Co1 Mn2 Si1 [#216] by r²SCAN => density of states within about 0.2 eV of the Fermi level 0.852 states/eV per atom, mean Fermi velocity 3.007 10⁵ m/s, spin polarisation near the Fermi level -55.79 %, largest spin moment on one atom 3.543 μB
Ge1 In2 [#225] by GGA-PBEsol (remark: doubtful) => density of states within about 0.2 eV of the Fermi level 0.233 states/eV per atom, mean Fermi velocity 9.095 10⁵ m/s